## amorphous ternary oxide containing indium and zinc in a mole ratio of 1 to 1, O atom (bonded to 3 In and 1 Zn at 1.95 to 2.21 Å), melt-quench model no. 6, without defects
r²SCAN results
remark: such values missed their lab check; a learned potential made the glass
¹⁷O quadrupole coupling C_Q (eQV_zz/h): 1.85 MHz
ηQ: 0.84

## initially clean Ge(100)-p(2×2) (asymmetric dimers) with 1.6 F/nm² added, recoil ejection of F from the surface, F knocked outward at 0° to the surface normal, no atom higher, 1 F-Ge bond to the substrate, 1.28 nm² supercell at 0 K
r²SCAN results
remark: Bader's method divides the host's own bonds unreliably
mean Bader charge ⟨q_Ge⟩ of its bonding partners before the recoil: 0.60 e

## the reaction Al(C2H5)3Cl* → Al(C2H5)2Cl* + C2H5* on Al-terminated Ni2Al3(10-11)
rev-vdW-DF2 results
remark: this method missed its lab check
intrinsic activation energy of the surface step, from the adsorbed reactant: 0.37 eV

## GaAs, point defect Cᵢ, charge 0, Cs but nearly C2v symmetry, local vibrational mode: the highest of 2, mainly a stretch of As-C
PBEsol at r2SCAN's lattice results
remark: the ground state's spin is unsure
harmonic vibrational frequency (64-site supercell, single k-point): 788 cm⁻¹

## rutile SnO₂, point defect Os_Sn, total magnetic moment 2 μB for q = +2 and 3 μB for q = +1, metastable configuration at q = +2
DD-r2SCAN results
remark: from an extrapolated curve; such barriers missed their lab check, and real ones can be far lower
ΔEb for hole capture, q = +1 (classical, from potential energy curves along the configuration coordinate): 0.02 eV

## bare RuAl(110) surface, C atom (bonded to H and 2 C, and to Ru of the surface; one of 4 alike) of intact adsorbed aniline, θ = 1.00 nm⁻²
PBEsol ΔSCF on r2SCAN+rVV10 geometries results
remark: not checked against measurements
core-level C 1s binding-energy shift (relative to C bonded to H and 2 C in gaseous aniline, a mean over 4 such atoms, after adding the adsorbate-free surface's work function): -0.83 eV

## ZrO₂ (P2₁/c), baddeleyite lattice, a < b < c, β = 99°, stretched along [100], other σij = 0
HSE06 on r2SCAN geometries results
remark: on a coarse k-mesh that may miss the band edges
bandgap at the r2SCAN peak stress: 4.51 eV

## thermal ALD of Cu on Cu(111) from Cu(hfac)(cod), then O2, then H2, doses: 10 Pa for 2 s then 100 Pa for 10 s then 100 Pa for 10 s, with 5 s purges, cod: 1,5-cyclooctadiene, hfac: hexafluoroacetylacetonate
a mean-field microkinetic model on RPBE//rev-vdW-DF2 (worse than guessing on published processes) results
remark: this model missed its lab check; the precursor already loosens a ligand as it lands; the model has no sink for the precursor's carbon, so any that stays limits growth; saturation is unsure, as dense layers rebuild the surface; no growth of Cu, with solid Cu2O favoured; that may be false, as this functional puts deposition too far uphill
net areal density of Cu atoms added per cycle at 100 °C: 0.00 atoms/nm²
net areal density of Cu atoms added per cycle at 200 °C: 0.00 atoms/nm²

## surface-hydroxylated bixbyite-structured In₂O₃(111) bearing 3.4 bridge-bonded OH per nm², surface In atom (bonded to 5 O, and to N of the adsorbate; 1.1 Å below the adsorbate-free surface's top heavy atom) beside the adsorbed product of the step O-Sn(NMe2)3* + H2O → O-Sn(NMe2)2(OH)* + HNMe2 (earlier: Sn(NMe2)4 binds at O-H and loses NMe2 as HNMe2), θ = 0.56 nm⁻²
HSE06 ΔSCF on r2SCAN+rVV10 geometries results
remark: its lab check passed, but had no case like this; its calibration, in a metal, may not carry over; the product may have lower forms
binding energy Eb of the indium 3d5/2 level with respect to the vacuum level of the surface without adsorbates (calibrated to one measured line): 448.36 eV

## CH₃CH(CH₃)O* → CH₃C(CH₃)O* + H* on Co(0001)
harmonic transition-state theory on RPBE//rev-vdW-DF2 results
log₁₀ of the forward rate constant kf (s⁻¹) at 200 °C: 2.7
log₁₀ of the forward rate constant kf (s⁻¹) at 300 °C: 4.5
log₁₀ of the forward rate constant kf (s⁻¹) at 400 °C: 5.8
log10 of the reverse rate constant in s⁻¹ at 300 °C, per site at unit coverages: 8.6

## C-type Y₂O₃, point defect Co_Y, Y site in a shell of 6 O, mean radius 2.28 Å, charge states 0 and -1 with net moments of 4 μB and 3 μB respectively
r²SCAN results
remark: such values missed their lab check
free-to-bound emission linewidth at 0 K (electron capture in charge state 0): 0.56 eV

## hydroxylated m-HfO₂(1̄11) slab with 2.3 singly coordinated and 2.3 bridge-bonded OH groups per nm² of surface, Cl atom (in Cl4W; bonded to W, and to Hf of the surface; Cl-W 2.64 Å, Cl-surface Hf 2.59 Å) of the adsorbed product of the step O-H* + WCl5 → O-WCl4* + HCl, θ = 0.76 nm⁻²
r2SCAN on r2SCAN+rVV10 geometries results
remark: the product may have lower forms
Bader effective charge of chlorine in the ground state: -0.66 e
QTAIM charge of Cl in the presence of the core hole, including the hole's charge: 0.03 e
gain in QTAIM electron population of the adsorbate due to the core hole (exaggerates the charge transfer): 0.27

## MgO, (Ti_Mg + Al_Mg) complex, charge 0, spin 3/2, about C2v symmetry, nucleus: Al with 6 O at 1.91 to 1.99 Å, part of the defect, 3.0 Å from the atom with the most spin
r2SCAN on HSE06 geometries results
remark: the isotropic part lacks core polarization
²⁷Al Fermi contact coupling A_iso: 26.6 MHz
axial part b of the aluminum-27 hyperfine interaction (A∥ = A_iso + 2b): 0.52 MHz

## HCl-mediated Zn–Te bond scission in the ZnTe model cluster Zn(OH)(H₂O)₂-TeH in water, pathway with the new ligand coordinating to the metal first, 3 additional explicit waters, preformed etchant complex at 1 mol/L
B3LYP-D4/C-PCM results
remark: this method missed its lab check; the metal has fewer neighbors than in many solids, so may react far more easily than its film; the metal may hold too few waters; ωB97M-V's barriers on metals are below measured ones
G(top) − G(bottom) at 25 °C for the two points that set the ωB97M-V barrier: 55.1 kJ/mol

## alpha-quartz SiO₂, (Naᵢ + Hf_Si) complex, net magnetization 1 μB (q = 0), 0 μB (q = -1)
HISS results
remark: one charge is never the lowest (negative U); this method missed its lab check
E(−/0) - E_VBM: 6.73 eV
E_CBM - E(−/0): 2.24 eV

## unsaturated bond on a C atom bonded to three Si atoms, close to the interface of SiO₂ on the polar faces of 4H-SiC, model 4, 0.9 Å inside 4H-SiC from interface 2, SiO₂/4H-SiC on the (0001̄) C face
HISS results
remark: one site in one model; one charge is only metastable; the same calculation in HSE06 failed its lab check
(+1/0) charge transition level above the VBM of 4H-SiC: -0.17 eV

## bare In₀.₅Ga₀.₅As(110) surface, surface Ga atom (bonded to 3 As, and to F of the adsorbate; 0.5 Å below the adsorbate-free surface's top heavy atom) beside reacted SF6 (split into F3S (with no bond to the surface), F (on In), F (on As) and F (on Ga)), θ = 0.69 nm⁻²
PBEsol ΔSCF on r2SCAN+rVV10 geometries results
remark: its lab check passed, but had no case like this; the alloy is an ordered stand-in; its calibration, in a metal, may not carry over; other products may be lower
binding energy Eb of the gallium 2p3/2 level with respect to the vacuum level of the surface without adsorbates (calibrated to one measured line): 1121.71 eV

## BP (F4̄3m), helium interstitial at a coherent twin boundary (CTB) lying on (111), rotation twin, charge state 0, relative to the most stable bulk site
HSE06 on r2SCAN geometries (VASP) results
remark: not checked against measurements
site energy at 0.0 Å from the fault center with 3 B and 3 P neighbors: -0.551 eV

## theta-Al₂O₃ (C2/m), (V_O + V_O) complex, charge -1, spin 1/2, on the O site with 3 Al at a mean 1.83 Å and the O site with 3 Al at a mean 1.79 Å, about C1 symmetry, nucleus: Al with 4 O at 1.89 to 2.07 Å, with the most spin
PBEsol on HSE06 geometries results
remark: the isotropic part lacks core polarization
²⁷Al Fermi contact coupling A_iso: 639 MHz
axial part b of the aluminum-27 hyperfine interaction (A∥ = A_iso + 2b): 14.7 MHz

## W on Ga's site with added H near the interface of amorphous Al2O3 on β-Ga2O3(-201), β-Ga₂O₃, 0.3 Å from interface 1
TASK results
remark: one site in one model; the passivant doesn't stay bonded at the defect; not checked against measurements
(+4/+3) CTL referenced to the VBM of β-Ga₂O₃: 1.84 eV
(+3/+1) CTL referenced to the VBM of β-Ga₂O₃: 2.46 eV

## bare InAs(110) surface, band of the symmetric Mo-O stretch of O bonded to In and Mo (one mode per cell) at the reacting site after the step MoO2Cl2 → MoO2Cl* + Cl*, simulation cell of 1.6 nm²
r2SCAN+rVV10 results
remark: not checked against measurements; the product may have lower forms
IR intensity per cell with the field normal to the surface: 0.1 km/mol

## 4H-SiC (P63mc), O on C's site next to S on C's site, 4H polytype, charge 0, C1 symmetry, local vibrational mode: the only one, an asymmetric Si-O-Si stretch
r²SCAN results
remark: the structure may be metastable in r2SCAN
Δω_harm (¹⁶O → ¹⁸O at the defect O): -36.3 cm⁻¹

## the reaction Ru(acac)2(CO)2* → Ru(CH3C(O)CHC(CH2)O)(acac)(CO)2* + H* on Ru(0001) precovered with 5.0 O per nm², 1.59 nm² cell, acac: acetylacetonate
harmonic transition-state theory on rev-vdW-DF2 results
remark: this method missed its lab check on clean surfaces' barriers; may be too fast, as any rise to the separated fragments isn't counted
log₁₀ of the forward rate constant kf (s⁻¹) at 200 °C: 12.6
log₁₀ of the forward rate constant kf (s⁻¹) at 300 °C: 12.5
log₁₀ of the forward rate constant kf (s⁻¹) at 400 °C: 12.5

## a 5-atom Mg cluster on bare InP(110), lowest form found, unreacted with the surface
rev-vdW-DF2 results
remark: the same calculation in r2SCAN+rVV10 missed its lab check; a larger cell may hold a lower, longer shape; the flat form isn't level
formation energy per atom relative to the bulk metal: -0.03 eV
binding energy per atom relative to free atoms (positive = bound): 1.40 eV
dissociation energy into adsorbed 3-atom and 2-atom clusters: 0.05 eV

## amorphous In-Ga-Zn oxide (In:Ga:Zn = 1:4:1), O atom (bonded to 1 In and 2 Ga at 1.85 to 2.10 Å), defect-free, quenched sample 5
r²SCAN results
remark: such values missed their lab check; a learned potential made the glass
¹⁷O quadrupole coupling C_Q (eQV_zz/h): 5.83 MHz
ηQ: 0.27

## gas-phase dissociative ionization e⁻ + Hf(GeH3)(NMe2)3 → Hf(NMe2)3 + GeH3⁺ + 2 e⁻
B2GP-PLYP-D3(BJ)//ωB97X-D3(BJ) results
remark: not checked against measurements
thermodynamic threshold energy at 0 K: 11.21 eV

## hafnon (HfSiO₄), (V_Hf + F_O) complex, charge -3, atom: O with 1 Si at 1.58 Å and 1 Hf at 2.05 Å, 2.2 Å from the defect
HSE06 ΔSCF on r2SCAN geometries results
remark: such values missed their lab check
O 1s binding energy shift with respect to the pristine bulk: -2.22 eV

## Nb₂N (P3̄1m), C at a vacancy trap on the Nb sublattice, C with 5 Nb and 2 N neighbors
RPBE on rescaled r2SCAN geometries results
remark: not checked against measurements; the lowest interstitial has a host atom off its site, which may take a high barrier to reach; in the undisturbed crystal it would dissolve less, bind to vacancies more strongly and perhaps move faster; a site further from the vacancy may bind it more
binding energy of interstitial carbon to the vacancy excluding ZPE (positive for attraction): -0.02 eV
energy released when the vacancy captures an interstitial C atom (positive if exothermic, with r²SCAN zero-point correction): -0.02 eV

## an O vacancy with 2 Al in place of 2 Hf beside it near the interface of amorphous HfO2 on amorphous InGaZnO4, 5.7 Å into the amorphous HfO2 from interface 1
HSE results
remark: one site in one model
net spin polarization N↑ − N↓ in charge state +2: 0.00 μ_B

## Pb-segregated Mo(001)/TiN(001) coincidence interface, A = 0.79 nm² per solute, coincidence lattice of 8:9 surface meshes, azimuthal rotation 45°, TiN strained by -0.7% and -0.7%
r²SCAN results
remark: not checked against measurements; an idealized interface, with no sites tried inside the TiN
ΔE_seg (free surface) for a solute moving from a bulk Mo substitutional site onto the Mo fracture surface, negative if bound: -4.23 eV

## Ir (Fm3̄m), decohesion at a (111) layer of cadmium atoms substituting for iridium, Γ_Cd = 3.91 nm⁻² (1 per 4 primitive 2D cells), cell charge q = 0, cleaved between atomic planes spaced by 2.22 Å
PBEsol on rescaled r2SCAN geometries results
remark: not checked against measurements
relaxed work of separation W_sep (both surfaces combined): 4.38 J/m2

## Pt2Si (I4/mmm), cleavage on the (001) plane, cut between atomic planes 1.49 Å apart, with Si outermost on one side and Pt on the other
r²SCAN results
cleavage stress σ at an opening of 1.4 Å (unrelaxed): 14.0 GPa
cleavage stress σ at an opening of 1.9 Å (unrelaxed): 7.06 GPa
cleavage stress σ at an opening of 2.6 Å (unrelaxed): 2.79 GPa
cleavage stress σ at an opening of 3.6 Å (unrelaxed): 0.65 GPa